At the r2SCAN + T-matrix and Boltzmann transport level, aluminum-site gallium in zincblende AlSb (neutral charge state, defect density 1×10²⁰ cm⁻³) (remark: this method missed its lab check) shows an average phonon-defect relaxation rate 1/τ at 0.5 THz, mass mismatch only of 0.0087 ns⁻¹, an average phonon-defect relaxation rate 1/τ at 1 THz, mass mismatch only of 0.20 ns⁻¹, an average phonon-defect relaxation rate 1/τ at 1.5 THz, mass mismatch only of 2.9 ns⁻¹, an average phonon-defect relaxation rate 1/τ at 2 THz, mass mismatch only of 11 ns⁻¹ and an average phonon-defect relaxation rate 1/τ at 3 THz, mass mismatch only of 6.4 ns⁻¹.
According to r2SCAN+rVV10, an isolated Ag atom adsorbed on the clean α-Al<sub>2</sub>O<sub>3</sub>(0001) surface has a d<sub>TS</sub>(ad–O), shortest, lowest-barrier hop of 2.47 Å, a transition-state height above the clean surface's topmost atom, for the lowest-barrier hop of 1.93 Å, a q<sub>Bader</sub>(TS), lowest-barrier hop of 0.03 e and a magnitude of the Hirshfeld atomic spin population N↑ − N↓ of the adatom at the easiest hop's saddle point of 0.68 μ_B.
At the r2SCAN+rVV10 level, an inhibitor layer of butylphosphonic acid (bound by BuPO3H2 + OH* → PC4H10O3* + H2O) on amorphous MoO<sub>3</sub> with 4.1 × 10¹⁴ OH/cm² (model of Mo native oxide) (1.46 nm² periodic slab, molecular surface concentration 0.7 nm⁻²) (remark: one patch of a glass that a learned potential made; sensitive to the site; some protons have moved) shows a θ<sub>vdW</sub> of 0.26, a D<sub>max</sub> of the openings in the layer of 7.7 Å and a mean vertical distance from the surface to the molecules' topmost atoms of 4.3 Å.
According to transition-state theory with Eckart tunneling on PW6B95-D3(BJ)//ωB97X-D3(BJ), WF<sub>6</sub> + SiH<sub>2</sub>Cl<sub>2</sub> → W(SiHCl<sub>2</sub>)F<sub>5</sub> + HF (silylation, gas phase) (remark: not checked against measurements) has a log₁₀ of the second-order rate constant (cm³ molecule⁻¹ s⁻¹) in the infinite-pressure limit at 100 °C of -42.4, a log₁₀ of the second-order rate constant (cm³ molecule⁻¹ s⁻¹) in the infinite-pressure limit at 200 °C of -36.5, a log₁₀ of the second-order rate constant (cm³ molecule⁻¹ s⁻¹) in the infinite-pressure limit at 300 °C of -32.6 and a log₁₀ of the second-order rate constant (cm³ molecule⁻¹ s⁻¹) in the infinite-pressure limit at 400 °C of -29.8.
According to a collision-limit estimate on ωB97M(2)//PBE0-D3(BJ), the gas-phase reaction MnCp(CO)2(thf) → MnCp(CO)(thf) + CO (thf: tetrahydrofuran) (remark: not checked against measurements; far from the other functionals; a ground state's spin is unsure) has a log10(k∞,max/s⁻¹) at 200 °C of -17.1, a log10(k∞,max/s⁻¹) at 300 °C of -10.5 and a log10(k∞,max/s⁻¹) at 400 °C of -5.9.
According to ωB97M-V//ωB97X-D3(BJ), the vapor-phase reaction of Ir(acac)(CO)<sub>2</sub> with SiH<sub>2</sub>Cl<sub>2</sub> to form the oxidative-addition product IrH(SiHCl<sub>2</sub>)(acac)(CO)<sub>2</sub> (acac: acetylacetonate) (remark: this method missed its lab check on transition metals' reaction enthalpies) has a ΔH<sub>rxn</sub> at 298 K of -62.1 kJ/mol, a ΔG of reaction at 100 °C and 1 bar of -1.7 kJ/mol, a ΔG of reaction at 200 °C and 1 bar of 15.4 kJ/mol, a ΔG of reaction at 300 °C and 1 bar of 32.6 kJ/mol and a ΔG of reaction at 400 °C and 1 bar of 49.7 kJ/mol.
According to r2SCAN+rVV10, the etch step (*Si)3SiBr + H2O(g) → (*Si)2SiBr(OH) + *SiH (H2O breaking the Si-Si back bond) on bromine-terminated silicon (111) with one Si-Br bond per top-layer atom (simulation box with 1.15 nm² in-plane area) has an outward dipole moment of the cell at the TS relative to the unreacted surface of 0.09 e Å, a Hirshfeld charge on the reacting O atom at the transition state of -0.17 e, a Hirshfeld charge on the reacting H atom at the transition state of 0.03 e and a shift in the cell's outward dipole moment in the adsorbed-product state, referenced to the surface before the step of 0.09 e Å.
According to DLPNO-CCSD(T)/CBS//B3LYP-D4 plus ωB97M-V/SMD solvation, Si–O bond cleavage in SiH(OH)<sub>2</sub>–OSiH<sub>3</sub> (HSQ cluster model) by HF<sub>2</sub>⁻ in aqueous solution (3 additional explicit H₂O, etchant at 1 mol L⁻¹, associative reaction path) (remark: this method missed its lab check) has a G(reactant complex) − G(separated reactants) at 25 °C of 17.7 kJ/mol, a Gibbs energy of activation Δ‡G for TS1 measured from the isolated reactants (formation of the Si-F bond, 25 °C) of 42.0 kJ/mol, a Gibbs energy of the addition intermediate at 25 °C measured from the isolated reactants of 29.1 kJ/mol, a Gibbs free energy of TS2 (Si–O bond cleavage with H transfer) relative to the separated reactants at 25 °C of 37.1 kJ/mol and a Gibbs free energy of the product complex relative to the separated reactants at 25 °C of 11.6 kJ/mol.
At the r2SCAN on r2SCAN+rVV10 geometries level, the reaction Sr-O + H2O → Sr-OH + H-O of one molecule with one Sr-O bond in SrTiO<sub>3</sub> glass (for cleavage of one typical Sr–O bond of length 2.65 Å, Sr center bound to 7 O, departing O bound to 1 Ti and 3 Sr, angles at O of 101°, 116° and 125° to the bond) (remark: barely checked against measurements; a learned potential made the glass; other bonds change too; probably about 0.2 eV too low, to judge by coupled cluster on molecules; the search is unsure in glasses with a metal; a higher saddle may lie on the way) shows a saddle-point energy (isolated molecule + pristine glass taken as zero) of 0.31 eV.
According to scalar-relativistic r2SCAN, an isolated pair of neutral Na and Kr atoms (lowest electronic state found, relative to the separate atoms) (remark: not checked against measurements) has an interatomic potential energy U(r) at r = 1.8 Å of 4.955 eV, an interatomic potential energy U(r) at r = 2 Å of 2.431 eV, an interatomic potential energy U(r) at r = 2.2 Å of 1.212 eV, an interatomic potential energy U(r) at r = 2.4 Å of 0.626 eV, an interatomic potential energy U(r) at r = 2.6 Å of 0.341 eV and an interatomic potential energy U(r) at r = 2.8 Å of 0.198 eV.
At the PBEsol + Kubo-Greenwood level, a random distribution of P on the Si sublattice of orthorhombic TiSi<sub>2</sub> (#70) (c = 2.9/100 per lattice site, or 4% relative to Si sites only, static ions, directional average) (remark: not checked against measurements; the extrapolation to zero broadening is over 20% unsure; may be somewhat high, as the method gives the perfect crystal a resistivity too) shows a ρ<sub>res</sub> of 5.3 μΩ-cm and a residual resistivity per unit defect concentration of 1.9 μΩ cm per % of sites.
According to rev-vdW-DF2, Al(iPr-amd)I2 adsorbed on Al-terminated θ-CuAl2(001) (iPr-amd: N,N'-diisopropylacetamidinate) (remark: some starts fell apart, so it may be short-lived) has a shortest interfacial Al–Cu bond, adsorbate Al to surface Cu of 2.58 Å, a minimum Al-Al bond length between adsorbate and surface of 2.80 Å, a shortest interfacial C–Al bond, adsorbate C to surface Al of 2.21 Å, a shortest interfacial N–Al bond, adsorbate N to surface Al of 1.94 Å, a shortest interfacial I–Al bond, adsorbate I to surface Al of 2.83 Å and an internal Al-C bond length of the adsorbate of 2.55 Å.
At the r2SCAN meta-GGA level, an O atom (bonded to 2 In and 2 Ga; to 2 In and 1 Ga without the defect; 2.75 Å from the defect) at an O vacancy holding two H (charge 0; as two H on metals; the missing O was bonded to 1 In, 1 Ga and 1 Zn; nearest metals Ga at 1.7 Å, Zn at 1.8 Å, In at 2.7 Å, Zn at 2.8 Å and In at 3.5 Å) in underdense amorphous InGaZnO<sub>4</sub> of density 5.24 g/cm³ (remark: not checked against measurements; a learned potential made the glass; with the core hole its sign may differ) shows an O 1s binding energy shift in the initial-state approximation, relative to the O mean in the pristine film of 0.14 eV and an initial-state chemical shift of the O 1s XPS binding energy from the same atom's defect-free value of 0.22 eV.
According to vdW-DF2, S(ads) on H-precovered Ru(0001) (fcc-site H, θ_H = 1 ML) (surface coverage 0.99 /nm²) (remark: not checked against measurements) has a ΔE<sub>ads</sub> (negative means binding) of -3.32 eV.
At the DFT (PBEsol) level, Ga at the Σ9 (221)[1-10] symmetric tilt grain boundary in fcc Al (one solute atom per 0.96 nm²) (remark: the same calculation in r2SCAN missed its lab check) shows a segregation energy at the most stable site, relative to a substitutional site in bulk Al (negative = favorable segregation) of -0.16 eV.
According to RPBE ΔSCF on r2SCAN+rVV10 geometries, a C atom (in C12H13Ru; bonded to H, 2 C and Ru, and to Ru of the surface) of reacted (benzene)(1,3-cyclohexadiene)ruthenium (split into C12H13Ru (on Al and Ru) and H (on Ru)) on clean RuAl(110) slab (at a coverage of 1.00/nm²) (remark: not checked against measurements; other products may be lower) has a core-level C 1s binding-energy shift (relative to C bonded to H, 2 C and Ru in gaseous Ru(C6H6)(chd), 1.42, 1.43 and 2.13 Å from its heavy neighbours, after adding the adsorbate-free surface's work function) of -0.40 eV.
At the a collision-limit estimate on CCSD(T)//PBE0-D3(BJ) level, the gas-phase reaction Ge(NMe2)3(OiPr) → Ge(NMe2)2(OiPr) + NMe2 (remark: not checked against measurements) shows a log10(k∞,max/s⁻¹) at 200 °C of -14.9, a log10(k∞,max/s⁻¹) at 300 °C of -8.7 and a log10(k∞,max/s⁻¹) at 400 °C of -4.4.
According to transition-state theory on RPBE//r2SCAN+rVV10, the reaction Si2H6(g) → SiH3* + SiH3* (dissociative adsorption; SiH3 goes to the Ge atom and SiH3 to the Si atom) at two bonded surface atoms (bare Si and bare Ge) on Si(110) surface with all other surface sites capped by H (slab model with a 1.25 nm² lateral cell) (remark: r2SCAN+rVV10 missed its lab check on barriers) has a log10 of the gas-surface reaction rate in s⁻¹ per free site at a reactant gas pressure of 1 Torr and 400 °C of -5.4, a log10 of the gas-surface reaction rate in s⁻¹ per free site at a reactant gas pressure of 1 Torr and 600 °C of -3.8, a log10 of the gas-surface reaction rate in s⁻¹ per free site at a reactant gas pressure of 1 Torr and 800 °C of -2.8 and a log10 of the gas-surface reaction rate in s⁻¹ per free site at a reactant gas pressure of 1 Torr and 1000 °C of -2.1.
According to r2SCAN meta-GGA, polar orthorhombic (Pca21) ZrO2 (clamped to the polar phase's (111) plane at -1% biaxial strain, in its own lowest orientation) (remark: not checked against measurements) has an energy relative to the polar o-phase (Pca2_1) film of 0.0 meV per formula unit.
According to r2SCAN+rVV10, the etch step (*N)2(*NH)Si(CF3) + HCl(g) → (*N)2(*NH)SiCl + CHF3(g) (HCl replacing CF3) on NH<sub>2</sub>/NH-terminated β-Si<sub>3</sub>N<sub>4</sub>(0001) (6.0 NH<sub>2</sub>/nm², 6.0 NH/nm²) (simulation box with 1.50 nm² in-plane area) (remark: not checked against measurements) has a reactant adsorption energy (negative if bound) of -0.23 eV, a ΔE (separated reactants → separated products) of -1.16 eV, a reaction energy from separated reactants to adsorbed products of -1.58 eV and a desorption energy of the gas-phase product of 0.41 eV.
According to PBEsol ΔSCF on r2SCAN geometries, oxygen-site arsenic in beta-Ga<sub>2</sub>O<sub>3</sub> (#12) (charge -1, on the O site with 3 Ga at 1.84 to 1.94 Å, atom: Ga with 3 O at 1.85 to 1.87 Å and 1 As at 2.25 Å, 2.2 Å from the defect) (remark: such values missed their lab check, which had only other elements) has a Ga 2p core-level shift relative to the same site in the perfect crystal of -0.67 eV and a Ga 2p core-level binding energy shift relative to the average over Ga sites in the perfect crystal of -0.60 eV.
According to CCSD(T)//ωB97X-D3(BJ), the gas-phase dissociative electron attachment e⁻ + PH2(OEt) → PH(OEt) + H⁻ (remark: not checked against measurements) has a reaction threshold energy from thermochemistry at 0 K of 2.59 eV.
According to scalar-relativistic CCSD(T), an isolated pair of neutral Zn and Ta atoms (lowest electronic state found, spin-unrestricted) (remark: unlike r2SCAN's) has a net number of unpaired electrons at 2 Å of 3, a net number of unpaired electrons at 2.2 Å of 3, a net number of unpaired electrons at 2.4 Å of 3 and a net number of unpaired electrons at 2.6 Å of 3.
At the RPBE//rev-vdW-DF2 level, dissociation of adsorbed HN(CH<sub>3</sub>)<sub>2</sub> into N(CH<sub>3</sub>)<sub>2</sub>* and H* on Si-terminated TaSi<sub>2</sub>(10-12) (remark: not checked against measurements) shows a reaction energy at infinite separation of the adsorbed species of -0.09 eV.
At the DD-PBE0 level, self-trapped holes (a peroxide at charge +2) in amorphous In-Ga-Zn oxide (In:Ga:Zn = 4:2:3) (on atoms within a few Å of an O site at the top of the valence band, originally bonded to Zn at 1.90 Å, In at 2.04 Å, In at 2.17 Å, Fermi level at the conduction band minimum, against the perfect film) (remark: a learned potential made the glass; not checked against measurements, and a related check on crystals missed; one site in one model) shows an energy of formation for charge state +2 of 2.96 eV.
According to LC-ωPBE-D3(BJ)/SMD//B3LYP-D4, the aqueous cleavage of the Si-O bond of Si(OH)2-O in the ring Si(OH)2O(SiH2O)4 (a cluster model of SiO2) by water (associative pathway in pure water, 3 extra explicit H2O) (remark: this method missed its lab check) has a ΔG‡ at 25 °C (maximum rise in G from the reactants or any prior minimum) of 78.3 kJ/mol and a log10 of the pseudo-first-order Eyring rate constant per bond in s⁻¹ at 25 °C in pure water of -0.9.
At the LAK level, orthorhombic Lu<sub>6</sub>Ni<sub>2</sub>Sn (#71) (r²SCAN geometry, a < b < c setting) shows a Fermi velocity averaged over the Fermi surface of 2.06 ×10⁵ m/s.
At the ωB97M-V/C-PCM//B3LYP-D4 level, the aqueous cleavage of the Zr-O bond of Zr(OH)3-OZr(OH)3 (a cluster model of ZrO2) by NH2OH (by its O) (3 further explicit waters, etchant at 1 mol/L, direct path with no adduct) (remark: this method missed its lab check; the metal has fewer neighbors than in many solids, so may react far more easily than its film; the metal may hold too few waters; ωB97M-V's barriers on metals are below measured ones; forms with a further bridge, which can be much lower, were left out) shows a ΔG‡ at 25 °C (maximum rise in G from the reactants or any prior minimum) of 68.5 kJ/mol and a log10 k (Eyring, per bond, k in s⁻¹, 25 °C, 1 M etchant) of 0.8.
According to ωB97M-V/SMD//B3LYP-D4 with no outer waters, the aqueous conversion of [ZrCl(H2O)7]³⁺ (dodecahedral, singlet) to [ZrCl(H2O)6]³⁺ (capped trigonal prismatic, singlet) (water in the balanced reaction taken as liquid) (remark: not checked against measurements) has a standard Gibbs energy change at 25 °C of 13.7 kJ/mol.
At the r2SCAN meta-GGA level, an O atom (bonded to 1 In and 3 Zn at 1.88 to 2.19 Å) in amorphous indium gallium zinc oxide with an atomic ratio of In:Ga:Zn = 5:1:6 (quenched structure 4, no defects) (remark: such values missed their lab check; a learned potential made the glass) shows a NQCC C_Q for ¹⁷O of -2.81 MHz and an EFG asymmetry parameter η of 0.37.
According to r2SCAN+rVV10, InMe3 adsorbed on chlorinated monoclinic HfO2(-111), with 2.3 terminal Cl and 6.9 bridging Cl per nm² (coverage 0.76 per nm², intact) (remark: at best metastable, as a reacted form is lower in r2SCAN+rVV10) has an E<sub>def</sub>,surf of 0.02 eV, an adsorbate distortion energy of 0.02 eV, an E<sub>int</sub> between the deformed adsorbate and surface of -0.62 eV and a nonlocal dispersion component of E<sub>ads</sub> of -0.31 eV.
According to r2SCAN with HSE06 band edges, arsenic-site tellurium in cubic AlAs (remark: this method missed its lab check) has a highest stable charge state of 1 e and a lowest stable charge state of 0.00 e.